At the HSE06@PBE level, the (100) surface plane of MgSiO₃ (magnesium metasilicate) (C2/m) (10.4 Å thin film) shows a theoretical band gap of 4.85 eV. Experiment gives bulk MgSiO3 (enstatite, Pbca) a band gap of 8.8 eV (300 K, normal-incidence specular reflectance). According to PW91, Hg2ZnTe3 (Imm2) has a theoretical gap between filled and empty levels of 0.000 eV. At the DFT-r2SCAN level, a GeSb₂Se₄(11-20) slab (R-3m) (9.7 Å thin film) shows a work function of 4.97 eV. According to PET-OMat-S (machine-learned potential), NiPt₃GeSi₃ (Pm) has a volume of 14.9 Å³ per atom. According to DFT-PBE, the (010) surface of monoclinic ZrO2 (P21/c) (5.2 Å film) has an electron affinity of 1.54 eV. Experiment gives ZrO2 (phase not stated) an electron affinity of 2.4 eV. According to DFT-PBE, an YSc₂N₃(110) slab (I4/mmm) (9.3 Å thin film) (remark: doubtful: it includes the strain energy of another functional's geometry) has a surface energy of 0.91 J/m². According to r2SCAN+D3(BJ), a sheet of In2SeS (R3m) (1 layer) (remark: doubtful) has an ionization potential of 6.56 eV. At the DFT-PBEsol level, a CaC2-type yttrium dicarbide(100) slab (9.1 Å thin film) shows a work function of 3.29 eV. At the MACE-MPA-0 (machine-learned potential) level, GdSc₂InO₆ (P-3m1) shows an elastic constant C11 of 232.1 GPa, an elastic constant C12 of 151.8 GPa, an elastic constant C13 of 111.2 GPa, an elastic constant C33 of 187.9 GPa, an elastic constant C44 of 73.12 GPa and a highest zone-centre vibration of the computed cell of 569.6 cm⁻¹. At the PBE+D3(BJ) level, W₂Mo₂S₇Se (Pm) shows a theoretical smallest direct gap of 1.455 eV. At the DFT-PBE level, a MnCuZn₂(110) slab (P4/mmm) (7.7 Å thin film) shows a mean distance to the nearest neighbour of 2.585 Å, a distance between the film's outermost nuclei of 5.815 Å and a shortest distance between two atoms of 2.550 Å. According to HSEsol, a neutral missing tellurium atom (V(Te)) in WSTe (P-6m2) (supercell size: 24 atoms) has a theoretical gap between filled and empty levels of 0.092 eV. According to PBE+D3(BJ), an ordered AlP₀.₇₅As₀.₂₅(11-20) slab (R3m) (3.9 Å thin film) has an ionization potential of 5.93 eV. At the DFT-HSE06 level, a sheet of SbVTe₂Se₂ (remark: doubtful: this k-mesh is coarse for a metal) shows a work function of 5.22 eV. At the DFT (LDA) level, ordered Ge₁.₅Si₁.₅N₄ (C2) shows a theoretical widest gap near the Fermi level of 2.750 eV and a theoretical gap between filled and empty levels of 2.750 eV. According to DFT-PBEsol, the (11-20) surface of Pd2AuSn2 (P3m1) (4.4 Å film) has a work function of 4.63 eV. At the DFT-PBE level, Ga₂AlP₃ (P3m1) shows a lattice constant a of 3.893 Å and a lattice constant c of 9.533 Å. According to SevenNet-0 (machine-learned potential), an ordered Hg₀.₂Mg₀.₈Te(100) slab (I-4) (15.3 Å thin film) has a surface energy of 0.45 J/m². According to GFN1-xTB (tight binding), a substitutional nitrogen impurity at the carbon site (N(C)) (site 2 of 2) in 4H-silicon carbide (P6₃mc) (25% N-doped) has a theoretical widest gap near the Fermi level of 1.889 eV and a theoretical gap between filled and empty levels of 0.000 eV. As measured, undoped SiC (4H, P63mc) has a band gap of 3.23 eV (indirect). At the DFT (LDA) level, a substitutional sulfur impurity at the nitrogen site (S(N)) in TiMoN₂ (P-6m2) (1/18 substitution) shows a density of states within about 0.4 eV of the Fermi level of 0.544 states/eV per atom. According to DFT-r2SCAN, Hf2TaNb2C5 (C2/m) has a mean distance from Nb to its 6 nearest neighbours of 2.260 Å. At the HSE06@PBE level, BaAg₂SnS₄ (I222) shows a theoretical smallest direct gap of 2.013 eV. At the DFT-PBEsol level, HfGe₂TiO₈ (I-4) shows a bulk modulus of 223 GPa. According to DFT-PBEsol, a substitutional vanadium impurity at the tin site in cubic barium stannate (1/8 substitution) has a theoretical widest gap near the Fermi level of 1.056 eV and a theoretical gap between filled and empty levels of 0.000 eV. Measurements on undoped BaSnO3 (perovskite, Pm-3m) find a band gap of 3.1 eV. According to MACE-MPA-0 (machine-learned potential), a substitutional antimony impurity at the tantalum site (Sb(Ta)) (site 1 of 2) in TaSiC₂ (P3m1) (1/8 substitution) has a substitution energy of 2.78 eV. At the DFT-PBEsol level, a TaNbN(11-20) slab (P3m1) (7.7 Å thin film) shows a mean distance to the nearest neighbour of 2.084 Å, a distance between the film's outermost nuclei of 6.180 Å and a shortest distance between two atoms of 2.011 Å. According to MACE-MPA-0 (machine-learned potential), Hf₂CO (R-3m) has a shear modulus (Hill average) of 110.1 GPa, a Young's modulus (Hill average) of 281.8 GPa, an elastic constant C11 of 381.4 GPa, an elastic constant C12 of 145.1 GPa, an elastic constant C13 of 119.9 GPa and an elastic constant C33 of 385.6 GPa. At the DFT-r2SCAN level, a substitutional oxygen impurity at the nitrogen site (O(N)) in Ti₃CN₂ (P-3m1) (1/8 substitution) shows a density of states within about 0.4 eV of the Fermi level of 0.381 states/eV per atom. According to DFT-PBE, YSc2Al3N6 (P2/m) (remark: doubtful: the cell and its end members may not have kept one structure) has an energy of mixing from YSc5N6 and YAl5N6 in the P2/m structure of 146.2 meV/atom. At the PET-MAD-S 1.6 (machine-learned potential) level, a neutral molybdenum-on-titanium antisite defect (Mo(Ti)) (site 3 of 3) in Ti₃MoN₂ (Imm2) (-3% biaxial strain in the (001) plane ({001} in the parent tetragonal cell), 30-atom supercell, referenced to the pure elements) shows a defect formation energy of 1.59 eV. At the DFT-PBE level, TiMoSi₄ (F222) shows a theoretical band gap of 0.00 eV. According to optB88-vdW, a sheet of NbSe₂ (niobium diselenide) (P6₃/mmc) (number of layers: 4) has a density of states within about 0.2 eV of the Fermi level of 0.948 states/eV per atom.